Task: estimate the DFT-LDA result for Ag₂CuAl in Imm2, orthorhombic (remark: doubtful: it includes the strain energy of another functional's geometry).
Answer: formation energy -0.07 eV/atom

Q: What does HSE06+D3(BJ) give for InGaTe₂S in Cm, monoclinic?
A: The calculated band gap is 0.96 eV.

Q: What does HSE give for TaTi₂SiC₄ in P3m1, trigonal?
A: The bulk modulus is 198 GPa.

Task: estimate the CHGNet 0.3.0 (machine-learned potential) result for AuAg₂ in C2/m, monoclinic.
Answer: lowest optical phonon at the zone centre (negative if imaginary) 42.00 cm⁻¹